DFT results

Crystal  Space group  Case  Functional  Remark  Result
a-SiCN:H with 39 at.% H (modeled as Si36N22C28H54)  -  one CH4 molecule, min.-energy site, 1 cell, d(center–nearest atom) = 2.66 Å in pristine glass, min. contact d(H···H) = 2.36 Å  r2SCAN on r2SCAN+rVV10 geometries  not checked against measurements; the glass is a bond-switching model  insertion energy (from the gas phase, negative when bound) -0.05 eV
diamond cubic Si  Fd-3m  Al on Si's site next to Ga on Si's site, charge -1, spin 1/2, about C3v symmetry, nucleus: Ga with 3 Si at 2.37 Å and 1 Al at 2.60 Å, part of the defect and with the most spin  r2SCAN on HSE06 geometries  -  ∫(ρ↑ − ρ↓) dV over the atom's Voronoi cell 0.262 electrons
NbNiGe  Pnma  r2SCAN structure, axes b < a < c  HSE06  -  G/A (ballistic) across (111) 0.334 ×10¹⁵ S/m²
dissociation of AuCl3 into AuCl2 and Cl in the gas phase  -  -  CCSD(T)//ωB97X-D3(BJ)  not checked against measurements  BDE at 0 K 1.31 eV
amorphous indium gallium zinc oxide with an atomic ratio of In:Ga:Zn = 4:1:1  -  O atom (bonded to 4 In; 3.90 Å from the defect) at interstitial H (charge -1; as a hydroxyl; nearest metals In at 2.5 Å, Zn at 2.6 Å, In at 2.7 Å, In at 2.7 Å and In at 3.0 Å)  r2SCAN  such values missed their lab check; a learned potential made the glass; it may ionize in a larger cell; metals trap two of the electrons, and in HSE06 such forms are almost never as stable as charge +1  electric quadrupole coupling constant C_Q of the O-17 nucleus -1.92 MHz; electric field gradient asymmetry parameter 0.30
an isolated pair of neutral Sr and Zr atoms  -  lowest electronic state found  scalar-relativistic r2SCAN  -  ε_HOMO(R = 1.3 Å) -4.04 eV; ε_HOMO(R = 1.4 Å) -3.75 eV; ε_HOMO(R = 1.5 Å) -3.22 eV; ε_HOMO(R = 1.6 Å) -2.85 eV; ε_HOMO(R = 1.8 Å) -2.50 eV; ε_HOMO(R = 2 Å) -2.49 eV
the gas-phase ion-pair formation e⁻ + Ni(CO)3(PF3) → Ni(CO)3⁺ + PF3⁻ + e⁻  -  -  ωB97M-V//ωB97X-D3(BJ)  not checked against measurements; the double hybrid and the other functionals disagree  thermochemical threshold Eth(0 K) 9.00 eV
elementary step N2H4* → 2NH2* on the Rh(111) surface  -  -  RPBE//rev-vdW-DF2  -  forward activation barrier from the adsorbed reactant 0.33 eV; ETS relative to the gas-phase reactant -0.27 eV
elementary step CH2NH2* + * → CH2NH* + H* on Co(0001)  -  -  harmonic transition-state theory on rev-vdW-DF2  this method missed its lab check on barriers  decadic logarithm of the forward rate coefficient in s⁻¹ at 200 °C 4.2; decadic logarithm of the forward rate coefficient in s⁻¹ at 300 °C 5.8; decadic logarithm of the forward rate coefficient in s⁻¹ at 400 °C 6.9; log₁₀(k_−1/s⁻¹), reverse step, per site with θ = 1 for each reacting adsorbate, T = 300 °C 3.1
lutetium monosilicide  Cmcm, #63  nitrogen interstitial  r2SCAN  not checked against measurements  E_f − E_f,min for N sites, Lu-rich limit bounded by zero native defect formation energy 0.89 eV; E_f − E_f,min for N sites, Si-rich limit bounded by zero native defect formation energy 0.00 eV; formation energy relative to the most stable N site, at the midpoint of the chemical potential range 0.00 eV
B1 MgO  -  (001) film at 0% biaxial strain, space group Fm-3m, pseudocubic axes a ≤ b  PBEsol  the same calculation in PBEsol on the r2SCAN+rVV10 structure missed its lab check  ε∞ along a 3.17; ε∞ (E ∥ b) 3.17; high-frequency dielectric constant along c 3.17
zinc-blende indium monophosphide  -  copper interstitial  DD-RSH-CAM  a lower state may be missing; this method missed its lab check  most positive stable charge state 1 e; lowest stable net charge 0.00 e
freestanding (100)-oriented antipolar Pbca Hf0.5Zr0.5O2 thin film with a thickness of 6 cation layers  -  clean film at a biaxial strain of +3%, Hf planes alternating with Zr planes, indexed to a 10.0 × 5.2 × 5.1 Å bulk cell  HSE06 on r2SCAN+rVV10 geometries  not checked against measurements; the k-mesh can miss a band edge  electron affinity (EA) based on the bulk conduction band edge, averaged over the top and bottom surfaces 3.29 eV
CH3CH_ads → CH2CH_ads + H_ads on silicon-terminated TaSi2(10-12)  -  -  r2SCAN+rVV10//rev-vdW-DF2  the same calculation in rev-vdW-DF2 missed its lab check  forward activation barrier from the adsorbed reactant 0.67 eV
H segregated at the Σ3 (112)[1-10] symmetric tilt grain boundary in fcc Ir  -  1 solute atom per 0.72 nm²  PBEsol  only its sign in r2SCAN was checked against measurements  Rice-Wang ΔW_sep per solute, no solute migration to a better surface site after cleavage (< 0 embrittling) -0.94 eV
near-surface diffusion of C deeper into Co/Si-terminated CoSi2(110)  -  C areal density 1.2 nm⁻², from the energetically preferred site in the top 2.15 Å to that 2.15–4.3 Å below the surface  RPBE on rescaled rev-vdW-DF2 geometries  not checked against measurements; a lower route may have been missed  ZPE-uncorrected overall barrier 1.45 eV
anatase TiO2  I41/amd  Cu on Ti's site, charge -2, spin 1/2, about C2v symmetry, nucleus: Ti with 6 O at 1.83 to 2.02 Å, 2.99 Å from the atom with the most spin, mean of 4 alike  HSE06  hardly checked against measurements for such a metal  isotropic HFCC of titanium-47 0.36 MHz; anisotropic HFCC b(⁴⁷Ti) in A∥ = A_iso + 2b -0.14 MHz
initial complex of GaF3 with AlH(CH3)2 on the gas-phase ligand-exchange pathway to GaHF2 + Al(CH3)2F  -  total electron spin 0  ωB97X-D3(BJ)  -  Ga-F internuclear distance for the bond broken in going from reactants to products 1.99 Å; Ga-F Mayer bond order (bond broken by the reaction) 0.39; Al-H internuclear distance for the bond broken in going from reactants to products 1.57 Å; Al-H Mayer bond order (bond broken by the reaction) 0.97; Ga-H internuclear distance for the bond formed in going from reactants to products 3.79 Å; bond order (Mayer) of the Ga–H bond formed on going from reactants to products 0.00
gaseous Zr(NMe2)2  -  name: bis(dimethylamido)zirconium  B2GP-PLYP-D3(BJ)//ωB97X-D3(BJ)  not checked against measurements; a ground state's spin is unsure  IE_ad 5.33 eV
the gas-phase reaction CoCp(CO) + Si(NH2)4 → CoH(NHSi(NH2)3)Cp(CO)  -  second reactant: a molecular model of an amino group; surface modeled: silicon nitride  ωB97M-V//ωB97X-D3(BJ)  not checked against measurements  enthalpy of activation at 298 K (triplet pathway, from separated reactants) 127.6 kJ/mol
bixbyite indium sesquioxide  Ia-3, #206  fluorine interstitial, energetically preferred configuration in each charge state  HSE06  not checked against measurements  relaxation volume ΔV_rel of the -1 charge state, Fermi energy at the valence band edge 6.8 Å^3; defect relaxation volume in charge state -1 at EF = E_CBM 0.9 Å^3; gradient of formation energy against tensile biaxial strain, (001) plane, charge -1, p-type limit (EF at VBM) -75 meV/%; strain derivative of the defect formation energy for uniaxial stress along [110] (tensile strain positive), charge state -1, EF at the VBM, minimum over defect orientations -43 meV/%; max ∂E_form/∂ε for [110] uniaxial stress, tension positive, maximum taken over orientations, charge state q = -1, εF = VBM -7 meV/%
Y silicate Y-O scission by HF with H3O⁺ (aqueous, cluster model Y(OH)2(H2O)-OSi(OH)3)  -  etchant conc. 1 M, its parts pre-associated, 3 added explicit waters, alternate to the lowest path located, metal takes up the entering group first  r2SCAN-D4/SMD//B3LYP-D4  this method missed its lab check; the metal has fewer neighbors than in many solids, so may react far more easily than its film; the metal may hold too few waters; ωB97M-V's barriers on metals are below measured ones; forms with a further bridge, which can be much lower, were left out  Gibbs free energy barrier at 25 °C (largest rise from the reactants or any preceding minimum) 48.5 kJ/mol
beta-gallia  -  cobalt interstitial  DD-RSH-CAM  a lower state may be missing; a further charge may be stable; this method missed its lab check  lowest stable net charge 0.00 e
rutile GeO2  P42/mnm  Ga on Ge's site, charge -1, no free-carrier scattering, averaged over directions  PBEsol (partly with r2SCAN force constants) + T-matrix and Boltzmann transport  the same calculation in r2SCAN missed its lab check on dopants that give free carriers; the defect's scattering is probably a little low  kL (300 K, defect conc. 1e17 cm⁻³) 44.9 W/m-K; lattice thermal conductivity κL (300 K, 1e18 defects/cm³) 44.9 W/m-K; phonon thermal conductivity at 300 K and a defect density of 1 × 10¹⁹ cm⁻³ 44.8 W/m-K; κ_latt(300 K) at a defect concentration of 1×10²⁰ cm⁻³ 43.3 W/m-K; κ_lat(300 K) at a defect concentration of 1×10²¹ cm⁻³ 34.7 W/m-K
the aqueous cleavage of the Sn-O bond of Sn(OH)3-OSi(OH)3 (a cluster model of a silicate of Sn) by HF  -  3 further explicit waters, etchant at 1 mol/L, a path on which the metal first binds the new group  PBE0-D3(BJ)/SMD//B3LYP-D4  this method missed its lab check; includes the metal's uptake of water; the metal may hold too few waters; forms with a further bridge, which can be much lower, were left out  G(reactant complex) − G(separated reactants) at 25 °C -37.8 kJ/mol; Gibbs free energy of the first transition state (Sn-F bond formation and 2 H transfers) relative to the separated reactants at 25 °C 5.8 kJ/mol; Gibbs energy with respect to the infinitely separated reactants of the intermediate with the bond intact and a new group other than water coordinated to the metal at 25 °C -31.7 kJ/mol; G(TS2) − G(separated reactants) for the Sn–O bond-breaking step at 25 °C -15.9 kJ/mol; Gibbs free energy of the product complex relative to the separated reactants at 25 °C -42.0 kJ/mol
pristine Cu(111)  -  surface Cu atom (bonded to H and 9 Cu, and to Si of the adsorbate; 0.1 Å above the adsorbate-free surface's top heavy atom) beside the adsorbed product of the step SiH2Cl2 → SiH2Cl* + Cl*, adsorption density 1.14 nm⁻²  r2SCAN+rVV10  the product may have lower forms  copper–hydrogen bond length 1.74 Å; length of the shortest copper–copper bond 2.48 Å; Cu-Cu bond length (max) 2.59 Å; copper–silicon bond distance to the adsorbate 2.37 Å
disilicon dinitride oxide  Cmc21, #36  zinc dopant on a silicon site, charge +1, spin 3/2, about C1 symmetry, nucleus: Zn with 1 O at 1.81 Å and 3 N at 1.92 to 1.97 Å, part of the defect, 1.97 Å from the atom with the most spin  PBEsol on HSE06 geometries  not fully relaxed; the isotropic part lacks core polarization  ⁶⁷Zn Fermi contact parameter a -15.0 MHz; ⁶⁷Zn anisotropic hyperfine constant b (A∥ = a + 2b) 2.88 MHz
gaseous tetrakis(trifluorophosphine)platinum (Pt(PF3)4)  -  Pt atom (bonded to 4 P), in the isolated-molecule limit  RPBE ΔSCF on r2SCAN+rVV10 geometries  its lab check passed, but lacked some of these elements; its calibration, in a metal, may not carry over; less sure for a transition metal in a compound  Pt 4f7/2 CEBE (vs. vacuum, calibrated to one measured line) 80.21 eV
bare (0001) surface of β-Si3N4  -  etch step CH3Cl(g) → CH3 (on 1 N) + Cl (on 1 Si) (CH3Cl breaking its C-Cl bond), A = 1.50 nm² per surface cell  RPBE//r2SCAN+rVV10  not checked against measurements; the surface is metastable, as it has a lower form  E_ads of the reactant prior to reaction (more negative = stronger binding) -0.34 eV; energy of the product relative to the separated reactants -1.75 eV
4H-SiC(11-20) that is otherwise covered with H  -  reaction SiH3* → SiH2* + H* (decomposition of an adsorbed fragment; the group's H moves to a surface C atom that is bonded to its site) at two bonded surface atoms (Si-SiH3 and bare C), lateral cell area of 1.07 nm²  ωB97M-V//r2SCAN+rVV10 with a CCSD(T) cluster correction  r2SCAN+rVV10 missed its lab check on barriers  activation energy Ea 1.27 eV; reverse activation energy 1.93 eV
O3 adsorbed at a hydroxylated wurtzite ZnO(0001) surface bearing 5.6 OH in bridging sites per nm²  -  molecularly adsorbed at 0.92 per nm²  RPBE-D3//r2SCAN+rVV10  not checked against measurements; the gap nearly closes, so it's sensitive to the cell and method; the slab has an unscreened polarization field; a bond of the surface opens  energy of adsorption, negative when adsorption is favorable -1.05 eV
Se-site H in free-standing 2H-WSe2 single layer  -  -  rev-vdW-DF2  such values missed their lab check  (+/0) thermodynamic transition level above the valence band edge 0.37 eV; (+/0) thermodynamic transition level below the conduction band edge 1.23 eV; (+1/0) charge transition level relative to the vacuum level -4.94 eV; (0/-) thermodynamic transition level above the valence band edge 1.23 eV; (0/-) thermodynamic transition level below the conduction band edge 0.37 eV; (0/-1) charge transition level relative to the vacuum level -4.09 eV